| compound | space group | functional | volume [Å³ per atom] |
|---|---|---|---|
| Au$_{4}$PdY | Cmcm | HSE06 hybrid DFT | 18.6 |